Computed values

Task: estimate the r²SCAN result for AlAu3Cu (space group C2/m, #12).
Answer: unscreened plasma energy of free electrons 7.07 eV, least unscreened plasma energy over polarisations 6.59 eV, plasmonic quality −ε1/ε2 at 633 nm 1.4, sunlight absorbed by an opaque piece 24 %, daylight through a 10 nm film 38 % and width of hyperbolic range 0.00 eV

Q: What does r²SCAN give for Y5Si3 (space group P63/mcm, #193)?
A: The unscreened plasma energy of free electrons is 1.74 eV, the lowest plasmon is 14.22 eV, the sunlight absorbed by an opaque piece is 52 %, the daylight through a 10 nm film is 29 %, the width of hyperbolic range is 0.00 eV and the mean interband ε2 from 800 to 2500 nm is 18.

Q: What does r²SCAN give for Y2Ni3AuSi4 (space group P-4m2)?
A: The unscreened plasma energy of free electrons is 4.95 eV, the least unscreened plasma energy over polarisations is 3.98 eV, the lowest plasmon is 17.52 eV, the sunlight absorbed by an opaque piece is 45 %, the daylight through a 10 nm film is 33 % and the width of hyperbolic range is 0.00 eV.

Task: estimate the r²SCAN result for Zn2Pd3Ti (space group P4/mmm, #123).
Answer: unscreened plasma energy of free electrons 4.77 eV, least unscreened plasma energy over polarisations 4.54 eV, lowest plasmon 11.30 eV, plasmonic quality −ε1/ε2 at 633 nm 0.30, sunlight absorbed by an opaque piece 39 % and daylight through a 10 nm film 28 %

Q: What does r²SCAN give for Ti6IrPd (space group I4/mmm)?
A: The unscreened plasma energy of free electrons is 3.41 eV, the least unscreened plasma energy over polarisations is 2.56 eV, the lowest plasmon is 10.45 eV, the plasmonic quality −ε1/ε2 at 633 nm is 0.19, the sunlight absorbed by an opaque piece is 39 % and the daylight through a 10 nm film is 25 %.

Q: What does r²SCAN+rVV10 give for BiScSr (space group I4/mmm, #139)?
A: The unscreened plasma energy of free electrons is 2.12 eV, the least unscreened plasma energy over polarisations is 1.02 eV, the lowest plasmon is 12.11 eV, the sunlight absorbed by an opaque piece is 65 %, the daylight through a 10 nm film is 41 % and the width of hyperbolic range is 0.06 eV.

Task: estimate the r²SCAN result for ZnCu3Si (space group R-3m, #166).
Answer: unscreened plasma energy of free electrons 4.68 eV, least unscreened plasma energy over polarisations 4.36 eV, lowest plasmon 14.66 eV, plasmonic quality −ε1/ε2 at 633 nm 0.88, sunlight absorbed by an opaque piece 30 % and daylight through a 10 nm film 22 %

Task: estimate the r²SCAN result for AgCuPd4 (space group P4/mmm, #123).
Answer: unscreened plasma energy of free electrons 5.81 eV, least unscreened plasma energy over polarisations 5.04 eV, plasmonic quality −ε1/ε2 at 633 nm 0.62, sunlight absorbed by an opaque piece 31 %, daylight through a 10 nm film 27 % and width of hyperbolic range 0.00 eV